DFT results

Q: What does DFT (r2SCAN) give for BaCaMgWN4 in P-1?
A: The κ$_{lat}$ along the highest-conductivity axis (T = 300 K, r²SCAN) is 5.44 W m-1 K-1.

Q: What does DFT (r2SCAN) give for orthorhombic ZnInAlO$_4$ in No. 63?
A: The κ$_{lat}$ along the highest-conductivity axis (T = 300 K, r²SCAN) is 20.78 W m-1 K-1.